* ErTl3Se3 (P21/m), neutral vacant Se site (VSe): r2SCAN meta-GGA (remark: 4f moments left out) M_tot(with vacancy) − M_tot(pristine) 0.00 Bohr magnetons
* HgAgS (C2/m), neutral vacant Ag site (VAg): r2SCAN meta-GGA M_tot(with vacancy) − M_tot(pristine) 0.00 Bohr magnetons
* Pb2K2Te3 (Pnma), neutral vacant Te site (VTe): r2SCAN+rVV10 M_tot(with vacancy) − M_tot(pristine) 0.00 Bohr magnetons
* half-Heusler BiNiTb, neutral vacant Ni site (VNi): r2SCAN meta-GGA (remark: 4f moments left out) M_tot(with vacancy) − M_tot(pristine) 0.00 Bohr magnetons
* L21 InZrAu2, neutral vacant Zr site (VZr): r2SCAN meta-GGA M_tot(with vacancy) − M_tot(pristine) 0.00 Bohr magnetons
* MnMg3Te4 (P-4m2), neutral vacant Mn site (VMn): r2SCAN+rVV10 M_tot(with vacancy) − M_tot(pristine) 3 Bohr magnetons
* ordered Ta0.2Nb0.8C (Immm), neutral vacant C site (VC): r2SCAN meta-GGA M_tot(with vacancy) − M_tot(pristine) 0.00 Bohr magnetons
* ordered MgTe0.75Se0.25 (Pmn21), neutral vacant Mg site (VMg): r2SCAN+rVV10 M_tot(with vacancy) − M_tot(pristine) 0.00 Bohr magnetons
* MgCdZn2O4 (Pm), neutral O vacancy: r2SCAN meta-GGA M_tot(with vacancy) − M_tot(pristine) 0.00 Bohr magnetons
* In2TeSe4 (I4/m), neutral In vacancy: r2SCAN+rVV10 M_tot(with vacancy) − M_tot(pristine) 1 Bohr magnetons
* Ta2Pd3Se8 (Pbam), neutral Se vacancy: r2SCAN+rVV10 M_tot(with vacancy) − M_tot(pristine) 0.00 Bohr magnetons
* AgSr2Ge2 (C2/m), neutral vacant Sr site (VSr): r2SCAN meta-GGA M_tot(with vacancy) − M_tot(pristine) 0.00 Bohr magnetons
* Li2Mg2Ag5 (P-1), neutral Mg vacancy: r2SCAN meta-GGA M_tot(with vacancy) − M_tot(pristine) 0.00 Bohr magnetons
* SnSb2Te3 (P-3m1), neutral vacant Sb site (VSb): r2SCAN+rVV10 M_tot(with vacancy) − M_tot(pristine) 0.00 Bohr magnetons
* PbZr2N (P63/mmc), neutral vacant N site (VN): r2SCAN meta-GGA M_tot(with vacancy) − M_tot(pristine) 0.00 Bohr magnetons
* YLa (R3m), neutral vacant Y site (VY): r2SCAN meta-GGA M_tot(with vacancy) − M_tot(pristine) 0.07 Bohr magnetons